{"formula": "Cs2ZrO3", "sg": "Cmcm", "xc": "HSE06", "net spin moment [μB/atom]": 0.0}
{"formula": "Li12Mo6O23Se", "sg": "P1", "case": "(10-1) surface", "xc": "r2SCAN", "E_surf [J/m2]": 0.4}
{"formula": "Zn2PBr", "sg": "Pna21", "xc": "the study of doping limits (r2SCAN, against HSE06's band edges)", "p-type doping limit above the VBM [eV]": 0.74, "n-type dopability limit below the conduction-band minimum (CBM) [eV]": 0.95, "min(n-type doping limit below CBM, p-type doping limit above VBM) [eV]": 0.74}
{"formula": "CuPdTe2", "sg": "R3m", "xc": "optB86b-vdW", "average volume per atom [Å^3/atom]": 24}
{"formula": "Ca3Au", "sg": "Pnma", "xc": "r2SCAN", "average vacancy-set energy [eV]": 1.07}
{"formula": "Sc4As2O", "sg": "I4/mmm", "xc": "r2SCAN", "bulk modulus K [GPa]": 107}
{"formula": "La2ThScNi4", "sg": "Pmm2", "xc": "r2SCAN", "bulk modulus K [GPa]": 61}
{"formula": "Sc3ThZrCN4", "sg": "C2/m", "xc": "r2SCAN", "net spin moment [μB/atom]": 0.0}